Calculated properties

layered LiVO2 by PBE0 => V spin moment 1.49 μ_B
Magnéli phase V5O9 by PBE+U => V spin moment 1.45 μ_B
Ru2VGe (Fm-3m) by rev-vdW-DF2 => V spin moment 0.95 μ_B
VCo3 (P63/mmc) by LDA => V spin moment 0.00 μ_B, Co spin moment 0.00 μ_B
MgCu2-type ZrV2 by PBE+D3 => V spin moment 0.00 μ_B
CdI2-type VCl2 (P-3m1) by optB86b-vdW => V spin moment 2.27 μ_B
D022 vanadium trialuminide (I4/mmm, #139) by rVV10 => V spin moment 0.00 μ_B
cubic vanadium monoxide by r2SCANh => V spin moment 2.15 μ_B